{"formula": "B2 ZrRu", "xc": "r²SCAN", "average DOS within approximately ±0.2 eV of the Fermi level [states/eV per atom]": 0.253, "Fermi-surface average of vF [10⁵ m/s]": 6.777}
{"formula": "hcp Zn", "sg": "#194", "xc": "PBEsol", "average DOS within approximately ±0.2 eV of the Fermi level [states/eV per atom]": 0.187, "Fermi-surface average of vF [10⁵ m/s]": 14.91}
{"formula": "trigonal PbMgAs2", "sg": "#156", "xc": "r²SCAN", "average DOS within approximately ±0.2 eV of the Fermi level [states/eV per atom]": 0.099}
{"formula": "hexagonal TiSe", "sg": "#194", "case": "on the lattice of TiTe", "xc": "LDA", "average DOS within approximately ±0.2 eV of the Fermi level [states/eV per atom]": 0.952}